Crystal; Space group; Case; Method; Remark; Result
Ga₄Al₃P₂As₅; #8; neutral As vacancy (site 5 of 5), supercell of 42 atoms; HSE06; -; "mean outward displacement of first-shell atoms from the defect site -0.184 Å; maximum host-atom displacement Δr_max 0.447 Å"
AmOCl; P4/nmm; neutral Cl vacancy, 24-atom cell; GGA-PBEsol; -; "mean outward displacement of first-shell atoms from the defect site -0.063 Å; maximum host-atom displacement Δr_max 0.221 Å"
LaCu7O12; Im-3; neutral Cu vacancy (6-fold site), 40-atom cell; r²SCAN; -; "mean outward displacement of first-shell atoms from the defect site 0.122 Å; maximum host-atom displacement Δr_max 0.177 Å"
InAl2As3; P1; neutral As vacancy (site 4 of 6), 24-atom cell; r²SCAN; -; "mean outward displacement of first-shell atoms from the defect site -0.185 Å; maximum host-atom displacement Δr_max 0.722 Å"
InAlNSb; P3m1; neutral Sb-on-In antisite (3-fold site), 32-atom cell; r²SCAN; -; "mean outward displacement of first-shell atoms from the defect site 0.077 Å; maximum host-atom displacement Δr_max 0.080 Å"
La₂Rh₃ZnSi₄; #115; neutral Zn vacancy, supercell of 40 atoms; r²SCAN; -; "mean outward displacement of first-shell atoms from the defect site -0.055 Å; maximum host-atom displacement Δr_max 0.114 Å"
Bi4SeS2; R-3m; neutral Se vacancy, 28-atom cell; r²SCAN+D3(BJ); -; "mean outward displacement of first-shell atoms from the defect site -0.112 Å; maximum host-atom displacement Δr_max 0.193 Å"
Mg₃Pd₄Sb; #166; neutral Mg vacancy (8-fold site), supercell of 32 atoms; r²SCAN; -; "mean outward displacement of first-shell atoms from the defect site 0.026 Å; maximum host-atom displacement Δr_max 0.060 Å"
PdAu₂Zn₂; #166; neutral Pd vacancy, supercell of 35 atoms; r²SCAN; doubtful: the result may have an error that comes from the set-up or the analysis; mean outward displacement of first-shell atoms from the defect site -0.090 Å
Mg₄ScZn₅; #123; neutral Zn-on-Sc antisite defect, supercell of 40 atoms; r²SCAN; -; "mean outward displacement of first-shell atoms from the defect site -0.207 Å; maximum host-atom displacement Δr_max 0.222 Å"
Ba₃LaFe₂O₉; #164; neutral Fe vacancy, supercell of 30 atoms; r²SCAN; -; "mean outward displacement of first-shell atoms from the defect site 0.213 Å; maximum host-atom displacement Δr_max 0.286 Å"
Fe₆Co₄PdNi; #10; neutral Pd-on-Co antisite defect (site 1 of 2), supercell of 24 atoms; GGA-PBEsol; -; "mean outward displacement of first-shell atoms from the defect site 0.039 Å; maximum host-atom displacement Δr_max 0.103 Å"